Q: What does r²SCAN give for trigonal Fe2Pd7 (space group P-31m)?
A: The bulk modulus B is 179 GPa.

Task: estimate the r²SCAN result for CaIr2Si2 (space group I4/mmm).
Answer: density 9.59 g/cm^3, energy relative to the most stable decomposition products -115 meV atom⁻¹, cohesion energy 6.15 eV per atom and density of states at the Fermi energy 0.25 per eV per atom

Q: What does r²SCAN give for the (001) surface plane of tetragonal Ba4OZn2 (space group I4/mmm)?
A: The r2SCAN energy change on adsorption of NH3 without dissociation is -0.56 eV.

Q: What does r²SCAN+U give for orthorhombic K3O9W2Zn (space group Cmme)?
A: The net magnetization is 0.00 μB/atom.

Task: estimate the r²SCAN+U+rVV10 result for monoclinic Cl8Co12HgO41Si16 (space group Cm).
Answer: formation energy per atom -2.32 eV per atom

Task: estimate the HSE06 result for monoclinic Al5LiSb4Te2 (space group C2).
Answer: calculated minimum vertical gap between the valence and conduction bands 1.94 eV and calculated Eg (with SOC) 1.68 eV

Q: What does PBEsol give for the (021) surface plane of orthorhombic NbNi6Zr (space group Pmm2) (non-spin-polarized)?
A: The surface energy σ is 2.49 J/m^2.

Task: estimate the r²SCAN+rVV10 result for CsNiIr2Te6 (space group P-31m).
Answer: net magnetization 0.00 μB/atom

Task: estimate the G0W0 from r²SCAN result for orthorhombic yttrium orthoaluminate (space group Pnma).
Answer: calculated Eg^G₀W₀ 8.37 eV

Task: estimate the r²SCAN result for LiReN2 (space group P63/mmc).
Answer: density 10.03 g/cm^3, energy relative to the most stable decomposition products -239 meV atom⁻¹ and cohesion energy 5.30 eV per atom

Task: estimate the HSE06 result for orthorhombic C2Si3 (space group Pnna).
Answer: calculated minimum vertical gap between the valence and conduction bands 2.75 eV

Q: What does r²SCAN+rVV10 give for tetragonal ordered Ge0.5Si0.5Se2 (space group P-42m) (orbitals: Ge Se Si)?
A: The monolayer CBM Si(p) fraction is 0.00 %.

Q: What does r²SCAN give for B7AsP6 (space group C2)?
A: The modulus of rigidity (G) is 168 GPa and the Young's modulus E is 377 GPa.

Task: estimate the r²SCAN result for the (001) surface of V3B4 (space group Immm).
Answer: electron work function 3.93 eV

Task: estimate the r²SCAN result for triclinic Co3Mo3NiSi4Zr (space group P1).
Answer: modulus of rigidity (G) 145 GPa and Young's modulus E 361 GPa

Task: estimate the r²SCAN result for the V(In)^{×} defect in orthorhombic In3La2Pt4 (space group Cmce) (under indium-rich conditions).
Answer: E_form 1.56 eV